Cu2Zn (space group P-3m1, trigonal) | r2SCAN | G-modulus: 46 GPa | elastic modulus: 124 GPa [measured: Cu2Zn (phase not stated): Young's modulus 99.665 GPa (transverse vibrations)]
Zr2V2C3 (space group C2/m, monoclinic) | r2SCAN | G-modulus: 135 GPa | elastic modulus: 332 GPa